formula; symmetry; system; theory; cell parameter a [Å]; unit-cell parameter b [Å]; c [Å]; mass density [g/cm^3]; average nearest-neighbor distance ⟨dNN⟩ [Å]; β (conventional cell) [°]
HfZrVS6; Cm; FM state; rVV10; 13.13; 3.592; 8.437; 4.434; 2.479; 105.0